Calculated properties

S2 Sc2 Te1 [Immm]
functional: PET-OMAD-S (machine-learned potential)
shear modulus (Hill average): 32.23 GPa
Young's modulus (Hill average): 79.50 GPa
Poisson's ratio (Hill average): 0.233
longitudinal speed of sound in a polycrystal: 4.889 km/s
transverse speed of sound in a polycrystal: 2.884 km/s
elastic Debye temperature: 329.2 K

As1 Cd1 Sb1 Sn1 [I2₁2₁2₁]
functional: r2SCAN
shear modulus (Hill average): 21.97 GPa
Young's modulus (Hill average): 57.20 GPa
Poisson's ratio (Hill average): 0.302
longitudinal speed of sound in a polycrystal: 3.712 km/s
transverse speed of sound in a polycrystal: 1.977 km/s
elastic Debye temperature: 208.0 K

K2BaW2O8 [R-3m]
functional: CHGNet 0.3.0 (machine-learned potential)
shear modulus (Hill average): 3.83 GPa
Young's modulus (Hill average): 10.84 GPa
elastic constant C11: 30.38 GPa
elastic constant C12: 17.53 GPa
elastic constant C13: 12.94 GPa
elastic constant C33: 46.24 GPa

ordered Sc₀.₅In₀.₂₅Ga₀.₂₅N [P2/m]
functional: r2SCAN
shear modulus (Hill average): 109.2 GPa
Young's modulus (Hill average): 278.9 GPa
Poisson's ratio (Hill average): 0.277
longitudinal speed of sound in a polycrystal: 7.638 km/s
transverse speed of sound in a polycrystal: 4.240 km/s

Cd1 F6 K2 [Fm3̄m]
functional: PBEsol
shear modulus (Hill average): 4.28 GPa
Young's modulus (Hill average): 11.93 GPa
elastic constant C11: 24.39 GPa
elastic constant C12: 16.37 GPa
elastic constant C44: 4.46 GPa
Poisson's ratio (Hill average): 0.396

In1 Mo1 Ni6 [P4/mmm]
functional: PET-OMat-S (machine-learned potential)
shear modulus (Hill average): 77.77 GPa
Young's modulus (Hill average): 204.4 GPa
elastic constant C11: 261.0 GPa
elastic constant C12: 147.3 GPa
elastic constant C13: 145.1 GPa
elastic constant C33: 251.1 GPa

TiNbZn2 [P4/mmm]
functional: PET-OMAD-S (machine-learned potential)
shear modulus (Hill average): 50.71 GPa
Young's modulus (Hill average): 135.0 GPa
elastic constant C11: 175.6 GPa
elastic constant C12: 101.7 GPa
elastic constant C13: 119.0 GPa
elastic constant C33: 173.6 GPa

Cu1 Ge1 P1 Te1 [R3m]
functional: SevenNet-0 (machine-learned potential)
shear modulus (Hill average): 5.92 GPa
Young's modulus (Hill average): 17.18 GPa
elastic constant C11: 68.88 GPa
elastic constant C12: 61.41 GPa
elastic constant C13: 51.04 GPa
elastic constant C33: 70.27 GPa

Cd4BeTe5 [R3m]
functional: MACE-MPA-0+D3(BJ) (machine-learned potential)
shear modulus (Hill average): 11.80 GPa
Young's modulus (Hill average): 32.47 GPa
elastic constant C11: 61.13 GPa
elastic constant C12: 33.61 GPa
elastic constant C13: 31.18 GPa
elastic constant C33: 81.49 GPa

La2 Rh1 [P3̄m1]
functional: PET-OMat-S (machine-learned potential)
shear modulus (Hill average): 9.61 GPa
Young's modulus (Hill average): 25.03 GPa
elastic constant C11: 50.56 GPa
elastic constant C12: 16.36 GPa
elastic constant C13: 10.88 GPa
elastic constant C33: 25.10 GPa

Cr2GaB [P63/mmc]
functional: PET-OMat-S (machine-learned potential)
shear modulus (Hill average): 105.2 GPa
Young's modulus (Hill average): 257.5 GPa
elastic constant C11: 266.2 GPa
elastic constant C12: 69.31 GPa
elastic constant C13: 116.6 GPa
elastic constant C33: 270.8 GPa

ordered HgSe₀.₂Te₀.₈ [I4̄m2]
functional: PET-OMat-S (machine-learned potential)
shear modulus (Hill average): 13.70 GPa
Young's modulus (Hill average): 36.11 GPa
elastic constant C11: 56.09 GPa
elastic constant C12: 13.93 GPa
elastic constant C13: 28.65 GPa
elastic constant C33: 43.22 GPa

Mg8Sr3Er [P-4m2]
functional: PET-OMat-S (machine-learned potential)
shear modulus (Hill average): 16.92 GPa
Young's modulus (Hill average): 42.78 GPa
highest zone-centre vibration of the computed cell: 275.0 cm⁻¹
energy of mixing from Mg2Sr and Mg2Er in the Fd-3m structure: 21.06 meV/atom
Poisson's ratio (Hill average): 0.264
longitudinal speed of sound in a polycrystal: 4.253 km/s

S7 Ta1 Y3 [Cmcm]
functional: PBEsol
shear modulus (Hill average): 32.78 GPa
Young's modulus (Hill average): 86.91 GPa
Poisson's ratio (Hill average): 0.326
longitudinal speed of sound in a polycrystal: 5.289 km/s
transverse speed of sound in a polycrystal: 2.690 km/s

C3 Nb3 Ta2 V1 [P3m1]
functional: PET-OMAD-S (machine-learned potential)
shear modulus (Hill average): 78.65 GPa
Young's modulus (Hill average): 209.3 GPa
elastic constant C11: 382.2 GPa
elastic constant C12: 108.8 GPa
elastic constant C13: 125.3 GPa
elastic constant C33: 371.7 GPa

Al3 As1 Sb2 [Imm2]
functional: PET-MAD-S 1.6 (machine-learned potential)
shear modulus (Hill average): 31.64 GPa
Young's modulus (Hill average): 79.75 GPa
Poisson's ratio (Hill average): 0.260
Vickers hardness (empirical estimate): 4.778 GPa
longitudinal speed of sound in a polycrystal: 4.901 km/s
transverse speed of sound in a polycrystal: 2.791 km/s

Ca1 S2 [C2/c]
functional: MACE-MPA-0 (machine-learned potential)
shear modulus (Hill average): 21.58 GPa
Young's modulus (Hill average): 56.18 GPa
Poisson's ratio (Hill average): 0.302
longitudinal speed of sound in a polycrystal: 5.468 km/s
transverse speed of sound in a polycrystal: 2.913 km/s
elastic Debye temperature: 342.3 K

ordered Mg₀.₄Zn₀.₆S₀.₈Se₀.₂ [R3m]
functional: PET-OMAD-S (machine-learned potential)
shear modulus (Hill average): 23.46 GPa
Young's modulus (Hill average): 62.72 GPa
elastic constant C11: 103.5 GPa
elastic constant C12: 47.38 GPa
elastic constant C13: 40.31 GPa
elastic constant C33: 112.7 GPa

Al1 Ca1 Si1 [P4/nmm]
functional: PET-OMat-S (machine-learned potential)
shear modulus (Hill average): 25.86 GPa
Young's modulus (Hill average): 65.59 GPa
elastic constant C11: 70.77 GPa
elastic constant C12: 30.80 GPa
elastic constant C13: 35.73 GPa
elastic constant C33: 79.67 GPa

Sc3LiAl2 [P4/mmm]
functional: HSE06
shear modulus (Hill average): 41.07 GPa
Young's modulus (Hill average): 99.19 GPa
elastic constant C11: 90.65 GPa
elastic constant C12: 41.00 GPa
elastic constant C13: 44.93 GPa
elastic constant C33: 69.06 GPa

As2 La1 Mg1 Ni2 [P3̄m1]
functional: SevenNet-0 (machine-learned potential)
shear modulus (Hill average): 32.44 GPa
Young's modulus (Hill average): 87.94 GPa
elastic constant C11: 177.9 GPa
elastic constant C12: 110.3 GPa
elastic constant C13: 76.03 GPa
elastic constant C33: 100.2 GPa

Ag2SnSeTe2 [Cmc21]
functional: PET-MAD-S 1.6 (machine-learned potential)
shear modulus (Hill average): 10.04 GPa
Young's modulus (Hill average): 27.87 GPa
Poisson's ratio (Hill average): 0.389
longitudinal speed of sound in a polycrystal: 3.069 km/s
transverse speed of sound in a polycrystal: 1.311 km/s
elastic Debye temperature: 139.4 K

RuNi3Si2 [P4mm]
functional: MACE-MPA-0 (machine-learned potential)
shear modulus (Hill average): 53.41 GPa
Young's modulus (Hill average): 146.8 GPa
elastic constant C11: 223.9 GPa
elastic constant C12: 208.6 GPa
elastic constant C13: 144.0 GPa
elastic constant C33: 316.6 GPa

ordered Rb₂Sn₀.₅Ge₁.₅SbBi [Cm]
functional: PET-OMat-S+D3(BJ) (machine-learned potential)
shear modulus (Hill average): 13.16 GPa
Young's modulus (Hill average): 33.42 GPa
highest zone-centre vibration of the computed cell: 204.8 cm⁻¹
energy of mixing from Rb2Sn2SbBi and Rb2Ge2SbBi in the P3m1 structure: 5.575 meV/atom
Poisson's ratio (Hill average): 0.270
longitudinal speed of sound in a polycrystal: 2.842 km/s

ordered Mg₃In₀.₅Al₀.₅ [P4/mmm]
functional: PET-MAD-S 1.6 (machine-learned potential)
shear modulus (Hill average): 25.31 GPa
Young's modulus (Hill average): 63.72 GPa
elastic constant C11: 70.74 GPa
elastic constant C12: 30.38 GPa
elastic constant C13: 30.10 GPa
elastic constant C33: 73.24 GPa

Sn1 Zn1 Zr2 [I4/mmm]
functional: MACE-MPA-0 (machine-learned potential)
shear modulus (Hill average): 33.75 GPa
Young's modulus (Hill average): 90.28 GPa
elastic constant C11: 104.3 GPa
elastic constant C12: 82.10 GPa
elastic constant C13: 79.63 GPa
elastic constant C33: 156.5 GPa

Cd2 Rh3 Sb1 [P3̄m1]
functional: SevenNet-l3i5 (machine-learned potential)
remark: doubtful: the cell is unstable against strain in DFT
shear modulus (Hill average): 18.38 GPa
Young's modulus (Hill average): 53.07 GPa
elastic constant C11: 208.7 GPa
elastic constant C12: 140.9 GPa
elastic constant C13: 119.7 GPa
elastic constant C33: 248.2 GPa

V2Os [P-3m1]
functional: PET-OMat-S (machine-learned potential)
shear modulus (Hill average): 118.7 GPa
Young's modulus (Hill average): 308.2 GPa
elastic constant C11: 403.1 GPa
elastic constant C12: 175.5 GPa
elastic constant C13: 183.2 GPa
elastic constant C33: 404.8 GPa

ordered Ge₂.₅Sn₀.₅N₄ [R3̄m]
functional: PBEsol
shear modulus (Hill average): 150.6 GPa
Young's modulus (Hill average): 367.1 GPa
elastic constant C11: 447.8 GPa
elastic constant C12: 122.9 GPa
elastic constant C13: 87.39 GPa

Bi1 In4 N1 P2 [Pmm2]
functional: PET-OMAD-S (machine-learned potential)
shear modulus (Hill average): 18.31 GPa
Young's modulus (Hill average): 50.14 GPa
Poisson's ratio (Hill average): 0.369
longitudinal speed of sound in a polycrystal: 3.783 km/s
transverse speed of sound in a polycrystal: 1.722 km/s
elastic Debye temperature: 197.6 K

Cu4 Sc3 Si2 [P6̄2m]
functional: PET-MAD-S 1.6 (machine-learned potential)
shear modulus (Hill average): 62.58 GPa
Young's modulus (Hill average): 156.8 GPa
elastic constant C11: 172.4 GPa
elastic constant C12: 52.19 GPa
elastic constant C13: 81.49 GPa
elastic constant C33: 180.6 GPa

O6 Os1 Rb2 Sr1 [Fm3̄m]
functional: r2SCAN
shear modulus (Hill average): 42.53 GPa
Young's modulus (Hill average): 108.5 GPa
elastic constant C11: 172.3 GPa
elastic constant C12: 34.32 GPa
elastic constant C44: 30.44 GPa